Calculated properties

According to r2SCAN, Al(Si) in ordered TiPtGe0.5Si0.5 [Pmn21, orthorhombic] (sublattice concentration 1/4) has a lattice parameter a of 3.847 angstrom, a cell parameter along the b axis of 6.396 angstrom, a cell parameter along the c axis of 7.462 angstrom, a ⟨d⟩ from the doped site to its 9 NNs of 2.627 angstrom and a change in average atomic volume of 0.687 %.
According to PET-OMAD-S (machine-learned potential), Zr5Al2C3 [R-3m, rhombohedral] has an elastic constant C44 of 83.64 GPa and a Poisson's ratio from the Hill-averaged bulk and shear moduli of 0.226.
At the PBE level, the (0 1 0) facet of orthorhombic NiGe [Pnma, orthorhombic] (film 5.2 angstroms in thickness) shows a density of states N(E) averaged over approximately EF ± 0.4 eV of 0.575 states/eV per atom.
According to r2SCAN, the (0001) facet of Pt2Si3 [P63/mmc, hexagonal] (film 18.1 angstroms in thickness) has a density of states N(E) averaged over approximately EF ± 0.2 eV of 0.291 states/eV per atom.
At the PET-OMat-S+D3(BJ) (machine-learned potential) level, a sheet of BiSbSe2Te [R3m] (1 layer) shows a cleavage energy of 0.37 J/m².
At the PET-OMat-S (machine-learned potential) level, RuAg2 [Fm-3m, cubic] shows an atomic volume of 20.2 Å³/atom.
At the PBEsol level, the (1 0 0) facet of ordered HgS0.4Se0.4Te0.2 [Imm2, orthorhombic] (film 6.5 angstroms in thickness) shows an EA of 4.64 eV.
At the PBEsol level, Ge(Te)^{0} (site 3 of 3) in PbGe3Te4 [Cm, monoclinic] (24 atoms/cell) shows a calculated largest spacing between adjacent energy levels near the Fermi level of 0.234 eV and a calculated HOMO-LUMO energy gap ΔEHL of 0.000 eV.
At the PBE level, N(O) (3-fold site) in ZnSnO2 [Pm, monoclinic] (doped with 12.5% nitrogen) shows a lattice parameter a of 3.506 angstrom, a cell parameter along the b axis of 3.484 angstrom, a cell parameter along the c axis of 5.119 angstrom, a ⟨d⟩ from the doped site to its 3 NNs of 2.072 angstrom and a change in average atomic volume of -2.149 %.
At the PBEsol level, an atomically thin sheet of Mo3Te2Se4 shows an ionization potential (IP) of 5.13 eV.
Experimentally, Zr (P63/mmc) has a work function of 4 eV (polycrystal, preferred literature value). At the PBE level, the (10-10) facet of alpha-Zr [P63/mmc, hexagonal] (film 13.8 angstroms in thickness) shows a work function Φ of 3.77 eV.
According to PBE, the (0001) facet of 4H hexagonal Ag (film 11.9 angstroms in thickness) has a density of states N(E) averaged over approximately EF ± 0.2 eV of 0.287 states/eV per atom.
At the PBE0@PBE level, an atomically thin sheet of AgNO2 [Imm2, orthorhombic] (3-layer) shows an EA of 4.80 eV.
According to PBEsol, the (1 0 0) facet of eta2-AlCu [C2/m, monoclinic] (film 15.7 angstroms in thickness) has an E_surf of 1.76 J/m².
At the PBE+D3(BJ) level, a sheet of alpha-SnO [P4/nmm] (1 layer) shows a cleavage energy of 0.56 J/m².
According to LDA, Au3AsS3 [R3c, rhombohedral] has a direction-averaged hole mass mh (harmonic mean) of 0.766 m₀.
At the PBE+D3(BJ) level, a sheet of AuBr [P42/ncm] (2 layers) (remark: doubtful) shows a mean distance to the closest neighbouring atom of 2.490 angstrom, a thickness d from the bottommost to the topmost atom of 10.26 angstrom and an average layer-to-layer distance of 6.240 angstrom.
According to PET-OMat-S (machine-learned potential), Si(Ca) in CaMgF4 [P4/mmm, tetragonal] (sublattice concentration 1/4) has a substitutional energy of 6.88 eV.
According to r²SCAN+D4, an atomically thin sheet of InSbSTe2 has a calculated energy gap of 0.68 eV.
At the PBE level, Ta(Nb) in NbC [I4/mmm, tetragonal] ((001)-oriented, in-plane biaxial strain of +0.75%, 1 of 16 sites doped) shows a density of states N(E) averaged over approximately EF ± 0.4 eV of 0.375 states/eV per atom.
According to HSE03, V(Te)^{0} in a sheet of TiSTe (supercell of 36 atoms at an in-plane biaxial strain of +3%) (remark: doubtful) has an ionization potential (IP) of 5.22 eV.
According to rSCAN, In(Si) (site 2 of 4) in Si6CGe5 [Pmm2, orthorhombic] (sublattice concentration 1/12) has a calculated largest spacing between adjacent energy levels near the Fermi level of 0.396 eV and a calculated HOMO-LUMO energy gap ΔEHL of 0.000 eV.
According to PBE, the (11-20) facet of MgFeB4 [P6/mmm, hexagonal] (film 7.5 angstroms in thickness) has a work function Φ of 4.27 eV.
At the PBE level, Ti(i)^{0} in BaTiO3 [Cmm2, orthorhombic] (+2.4% biaxial strain in the (110) plane, 30-atom supercell) shows a greatest distance moved by any host atom of 0.604 angstrom.
According to PBE, a (100) film of Pt3Au2Cu (about 9 Å thick (on the ordered crystal's own axes), with In for the outermost Au) has a calculated energy gap of 0.00 eV.
At the LDA level, the (0 0 1) facet of ε-FeSi-type NiSi (film 4.5 angstroms in thickness) (remark: doubtful: it includes the strain energy of another functional's geometry) shows an E_surf of 1.48 J/m².
At the PET-MAD-S 1.6 (machine-learned potential) level, the (1 0 0) facet of BaAg2As2 [I4/mmm, tetragonal] (film 9.0 angstroms in thickness) shows an E_surf of 0.80 J/m².
At the HSE06@PBE level, the (0 0 1) facet of WSBr [F-43m, cubic] (film 10.1 angstroms in thickness) shows a calculated energy gap of 1.49 eV.
At the PBE0@PBE level, SnSSe [P3m1, trigonal] shows a calculated minimum direct energy gap of 2.249 eV.
At the r2SCAN level, ScOs2 [P63/mmc] shows a formation energy of -0.45 eV atom⁻¹.
According to r2SCAN, V(C)^{0} (site 1 of 4) in TaSi3C4 [P3m1, trigonal] (32 atoms/cell) has a density of states N(E) averaged over approximately EF ± 0.4 eV of 0.179 states/eV per atom.
According to HSE06@PBE, an atomically thin sheet of GeAsSe has a calculated largest spacing between adjacent energy levels near the Fermi level of 2.698 eV and a calculated HOMO-LUMO energy gap ΔEHL of 2.698 eV.